First-principles data

[HSE06 at r²SCAN's lattice] diamond cubic Si [Fd-3m], Al on Si's site next to interstitial O, charge +1, C2v symmetry, local vibrational mode: the highest of 3, shared by the defect's O and Al: harmonic mode frequency ω (64-site supercell, Brillouin zone sampled at one point) = 657 cm⁻¹
[r²SCAN+rVV10] α-cristobalite SiO2(101) surface with 4.9 single silanol groups per nm², band of the rock of CH3 bonded to N (the 2nd highest in wavenumber of 4 such; one mode per cell) at the reacting site after the step O-H* + SiMe2(NMe2)2 → O-SiMe2(NMe2)* + HNMe2, 1.6 nm² cell (remark: such values missed their lab check in r2SCAN+rVV10; the product may have lower forms): harmonic wavenumber = 1181 cm⁻¹